Compound	System	Method	Remark	Transition-state energy relative to the separated reactants [eV]
a-SiO2 (4.1 OH/nm²)	reaction O-[C5H13O2Si]* + Hf(OtBu)4 → O-Hf(OtBu)3* + [C5H13O2Si]OtBu (Hf(OtBu)4 = tetrakis(tert-butoxo)hafnium) at a full inhibitor layer of trimethoxy(propyl)silane (bound by Si(nPr)(OMe)3 + H* → SiC5H13O2* + CH4O; 2.8 per nm²), less one molecule per cell,, 1.45 nm² cell	optB88-vdW//r2SCAN+rVV10	not checked against measurements; an unconfirmed saddle; one patch of a glass that a learned potential made; the slab has a lower form	0.92